DFT results

We ran LAK on LaO$_8$ScTa$_2$ (No. 3) (remark: doubtful: it includes the strain energy of another functional's geometry) and found that its energy relative to the composition-weighted average of LaTaO$_4$ and ScTaO$_4$ in their P2/c forms is 51.91 meV/atom.